Simulation summary

HSE06 with r2SCAN's spin-orbit shift gives a bilayer with HfSe3 on top of GaSe a calculated band gap of GaSe of 2.983 eV and a calculated band gap of HfSe3 of 1.053 eV.
HSE06 with r2SCAN's spin-orbit shift predicts that a bilayer with WTeSe on top of MoSeS has a calculated band gap of MoSeS of 1.938 eV and a calculated band gap of WTeSe of 1.493 eV.
HSE06 with r2SCAN's spin-orbit shift gives a bilayer with PtSTe on top of ZrSeS (remark: unreliable, as it has next to no gap) a calculated band gap of ZrSeS of 1.376 eV and a calculated band gap of PtSTe of 1.230 eV.
HSE06 with r2SCAN's spin-orbit shift gives a bilayer with HfSeS on top of PdS2 a calculated band gap of PdS2 of 2.214 eV and a calculated band gap of HfSeS of 1.411 eV.